Computed values

Within HSE, N(O)–N(O) in hexagonal lanthanum oxide [P-3m1, trigonal] (charge -1, spin 1/2, on the O site with 6 La at a mean 2.73 Å and the O site with 4 La at a mean 2.39 Å, about Cs symmetry, nucleus: La with 6 O at 2.37 to 2.76 Å and 1 N at 2.75 Å, 2.75 Å from the atom with the most spin) (remark: this charge is never the stable one; the isotropic part lacks core polarization) is found to have an isotropic ¹³⁹La hyperfine coupling a of -20.5 MHz and an axial ¹³⁹La hyperfine coupling b (A∥ = a + 2b) of -2.20 MHz.